Calculated properties

- antipolar Pbca Hf0.5Zr0.5O2 (211) slab in vacuum (4 cation layers), orientation given in the axes of a 10.0 × 5.2 × 5.1 Å cell, Hf planes alternating with Zr planes, both faces clean: r²SCAN+rVV10 (remark: the same calculation in HSE06 missed its lab check; the k-mesh can miss a band edge) IP (bulk VBM, higher-vacuum-level side) 7.51 eV, ionization energy (IE) from the bulk VBM to the lower of the two faces' vacuum levels 7.48 eV
- a free-standing (101) film of 7 cation layers cut from non-polar orthorhombic (Pbcn) ZrO2, indexed on a 5.0 × 5.6 × 5.2 Å cell, bare: r²SCAN+rVV10 (remark: the same calculation in HSE06 missed its lab check; the Pbcn crystal isn't quite a minimum; the k-mesh can miss a band edge) IP (bulk VBM, higher-vacuum-level side) 6.78 eV, ionization energy (IE) from the bulk VBM to the lower of the two faces' vacuum levels 6.18 eV
- antipolar Pbca HfO2 (100) slab in vacuum (6 cation layers), HCl adsorbed on both surfaces at 1 per 26 Å² each, indexed to lattice parameters 10.0, 5.2 and 5.0 Å: one-shot HSE06 on r²SCAN+rVV10 orbitals and geometries (remark: not checked against measurements; sensitive to the arrangement of H; the k-mesh can miss a band edge) mean ionization potential (IP) of the top and bottom surfaces 8.89 eV, electron affinity χ (two-surface average) 3.15 eV, computed band gap E_g (counting any surface states) 5.7 eV